Computed values

formula	symmetry	system	theory	result
La4Pd3Cu	Pmm2	interstitial H	r2SCAN	change of the cell's net moment with one H atom added 0.00 μB
antifluorite Mg2Ge	#225	H_i center	SCAN	change of the cell's net moment with one H atom added 0.00 μB
hexagonal In3Au2	#194	H_i center	r2SCAN	change of the cell's net moment with one H atom added 0.00 μB
L12 Pd3Fe	-	H_i center	r2SCAN	change of the cell's net moment with one H atom added -0.22 μB; net moment lost on adding one H atom 0.22 μB
hexagonal AlTaB4	#191	H_i center	r2SCAN	change of the cell's net moment with one H atom added 0.00 μB
trigonal ReV2	#164	H_i center	r2SCAN	change of the cell's net moment with one H atom added 0.00 μB
cubic Ni16Y6Ge7	#225	H_i center	r2SCAN	change of the cell's net moment with one H atom added 0.00 μB
tetragonal ZnOs4Si3	#123	H_i center	r2SCAN	change of the cell's net moment with one H atom added 0.00 μB
MnP-type NiSi	Pnma	interstitial H	revTPSS	change of the cell's net moment with one H atom added 0.00 μB
Nb5MoSb2	P-4m2	interstitial H	r2SCAN	change of the cell's net moment with one H atom added 0.00 μB
rhombohedral SnFe3	#166	H_i center	r2SCAN	change of the cell's net moment with one H atom added -0.22 μB; net moment lost on adding one H atom 0.22 μB
monoclinic ZrSc4N4	#12	H_i center	revTPSS	change of the cell's net moment with one H atom added 0.00 μB
AlB2-type VB2	P6/mmm	interstitial H	revTPSS	change of the cell's net moment with one H atom added 0.00 μB
half-Heusler IrTaGe	-	H_i center	r2SCAN	change of the cell's net moment with one H atom added 0.00 μB
Nb3Ru	Fm-3m	interstitial H	BEEF-vdW	change of the cell's net moment with one H atom added 0.00 μB
CaIn3	Pm-3m	interstitial H	MS2	change of the cell's net moment with one H atom added 0.00 μB